{"compound": "K₂SiF₂Cl₄", "space_group": "C2/m, #12", "method": "r2SCAN+D3(BJ)", "remark": "doubtful", "hole mass (harmonic mean over directions) [m_e]": 1.472}
{"compound": "NaInAs2O7", "space_group": "C2", "method": "r2SCAN+D3(BJ)", "remark": "doubtful", "hole mass (harmonic mean over directions) [m_e]": 3.232}